Relaxed structures from a DFT study of the etch step *InBr + HBr(g) → *InBr-Br + H (on 1 O), where Br is shared with In (HBr splitting its H-Br bond; once the site has reacted with 1 HBr) on bare bixbyite In2O3(111)

They can include metastable forms, forms that only their symmetry keeps from distorting, and reference structures, such as a clean host or a free molecule. Many lattices were held, and may come from another functional. Learned potentials proposed many of the starting structures, and made any amorphous part.

A slab (2 Br, 2 H, 48 In and 72 O atoms), relaxed in r2SCAN+rVV10 with the first 40 atoms held:
124
Lattice="14.3236 0 0 -7.1618 12.4046 0 0 0 25" pbc="T T F"
O -0.072 6.263 6
O 1.769 9.211 6
O -1.705 9.331 6
O 3.417 6.011 6.369
O -3.668 6.436 6.37
O 0.243 12.359 6.369
O 10.505 0.03 6.508
O 8.788 2.981 6.468
O 1.933 3.287 6.508
O 5.347 3.3 6.468
O 7.343 6.12 6.468
O 9.039 9.083 6.508
In -0.003 8.268 6.784
In 6.966 1.944 6.857
In 9.152 5.06 6.857
In 5.36 5.396 6.857
In -1.804 5.543 6.966
In 3.259 8.071 6.965
In -1.463 11.191 6.966
In 10.611 2.016 7.104
In 3.6 2.203 7.105
In 1.517 5.307 7.093
In 7.267 8.181 7.105
In -3.327 8.433 7.094
In 1.802 11.065 7.093
In 0.326 2.225 7.333
In -5.4 11.005 7.333
In 5.066 11.575 7.333
O 1.904 0.682 7.372
O 12.775 1.308 7.37
O 6.798 10.41 7.373
O 5.116 0.781 7.595
O 11.085 4.04 7.595
O 5.277 7.579 7.595
O -0.346 4.232 7.854
O 3.665 9.989 7.854
O -3.326 10.585 7.854
O 1.596 7.308 8.069
O -1.633 7.364 8.07
O 0.03 10.133 8.069
O 7.212 2.208 8.959
O 5.455 5.049 8.959
O 8.803 5.172 8.954
O 10.527 1.817 9.243
O 3.472 2.385 9.243
O 7.492 8.201 9.235
O 1.924 4.869 9.396
O -3.926 8.291 9.365
O 1.975 11.642 9.354
O 0.286 1.977 9.489
O -5.605 11.148 9.482
O 5.29 11.683 9.483
In 5.604 7.111 9.75
In 2.044 0.835 9.827
In 5.36 1.275 9.787
In 10.519 3.992 9.757
In 6.85 10.207 9.804
In 12.562 1.338 9.898
In -0.003 4.13 9.991
In 7.16 4.141 9.982
In -3.586 10.332 9.976
In 3.57 10.35 9.988
In 1.745 6.937 10.137
In -2.048 7.435 10.122
In 0.299 10.456 10.138
In 8.7 1.148 10.178
In 3.798 4.287 10.197
In 8.973 6.976 10.203
O -0.306 6.265 10.515
O 1.921 9.004 10.533
O -1.599 9.519 10.463
O -1.942 3.385 10.618
O 5.183 9.016 10.563
O -3.279 12.383 10.607
O 10.86 5.877 10.732
O 3.808 6.456 10.73
O 6.821 0.065 10.76
O 5.509 3.124 11.002
O 8.863 3.271 10.988
O 7.097 6.079 11.006
O 1.609 0.964 11.898
O 7.099 10.525 11.88
O 12.702 0.933 12.008
O -3.85 10.098 12.107
O 3.609 10.707 12.12
O 9.073 0.757 12.237
O 0.312 3.975 12.155
O 3.252 4.25 12.359
O 9.205 7.498 12.361
O 0.324 10.223 12.436
O 1.548 6.978 12.63
O -1.915 7.584 12.605
In -1.771 9.668 12.615
In -0.317 6.058 12.66
In 2.101 9.186 12.721
In -1.615 2.992 12.848
In 5.362 9.498 12.781
In 10.723 6.081 12.871
In 3.699 6.264 12.868
In -3.791 12.249 12.874
In 7.183 0.017 12.975
In 1.868 2.774 12.97
In 8.632 9.479 13.002
In 8.938 2.888 13.09
In 5.214 3.203 13.115
In 7.36 6.314 13.115
In -7.125 12.379 13.051
In 10.926 0.188 13.174
O 6.994 2.138 13.504
O -1.927 4.996 13.481
O 8.981 4.986 13.511
O 5.53 5.292 13.508
O 3.817 8.238 13.48
O -1.854 11.583 13.46
O 3.671 1.848 13.609
O 10.873 2.289 13.62
O 6.928 8.312 13.608
O -5.471 11.375 13.931
O 0.094 2.024 14.028
O 5.46 11.376 14.022
H -0.162 1.822 14.983
Br 1.912 11.491 14.955
H 5.544 11.577 14.994
Br 12.965 0.84 16.397
